{"compound": "Ga2LiSc", "space_group": "R-3m", "system": "at the lattice parameters of ScCuGa2", "method": "MS2", "density of states within about 0.2 eV of the Fermi level [states/eV per atom]": 0.378, "mean Fermi velocity [10⁵ m/s]": 5.717}
{"compound": "GaTeY2", "space_group": "R-3m", "system": "at the lattice parameters of La2GaTe", "method": "WC", "density of states within about 0.2 eV of the Fermi level [states/eV per atom]": 0.503, "mean Fermi velocity [10⁵ m/s]": 4.485}
{"compound": "C3Si5", "space_group": "Amm2", "system": "under an applied pressure of 4 GPa", "method": "PBEsol+D3(BJ)", "density of states within about 0.2 eV of the Fermi level [states/eV per atom]": 0.283}
{"compound": "AlFe2Zr2", "space_group": "Immm", "system": "uniaxial [100] strain of +3%, laterally clamped", "method": "PBEsol", "density of states within about 0.2 eV of the Fermi level [states/eV per atom]": 0.764, "energy relative to the unstrained cell [meV/atom]": 9.307, "uniaxial stress, positive in tension [GPa]": 6.178}
{"compound": "Al2CuPt3", "space_group": "P4/mmm", "method": "r2SCAN", "density of states within about 0.2 eV of the Fermi level [states/eV per atom]": 0.278, "Drude plasma energy (mean over directions) [eV]": 6.790, "Drude plasma energy (in the basal plane) [eV]": 7.693, "Drude plasma energy (along c) [eV]": 4.463, "resistivity times mean free path, ρλ (mean over directions) [10⁻¹⁶ Ω m²]": 10.55, "resistivity times mean free path, ρλ (in the basal plane) [10⁻¹⁶ Ω m²]": 8.135}
{"compound": "AuY2Zn", "space_group": "P4/mmm", "method": "PBEsol", "density of states within about 0.2 eV of the Fermi level [states/eV per atom]": 0.710, "mean Fermi velocity [10⁵ m/s]": 3.506, "shear modulus (Hill average) [GPa]": 37.13, "Young's modulus (Hill average) [GPa]": 96.38, "elastic constant C11 [GPa]": 119.0, "elastic constant C12 [GPa]": 65.18}
{"compound": "AuCa2Cu", "space_group": "Fm-3m", "method": "PBEsol", "density of states within about 0.2 eV of the Fermi level [states/eV per atom]": 0.709, "mean Fermi velocity [10⁵ m/s]": 6.162, "shear modulus (Hill average) [GPa]": 22.44, "Young's modulus (Hill average) [GPa]": 58.62, "elastic constant C11 [GPa]": 73.33, "elastic constant C12 [GPa]": 38.95}
{"compound": "GeNi8Sn", "space_group": "C2/m", "method": "HSE03", "remark": "doubtful", "density of states within about 0.2 eV of the Fermi level [states/eV per atom]": 0.558}